crystal & space group & functional & elastic Debye temperature [K] \\
\hline
PbAl2ZrO6 & P-3m1 & DFT-PBEsol & 452.7 \\
Ti₂NbPd & Fm-3m, No. 225 & DFT-PBEsol & 371.4 \\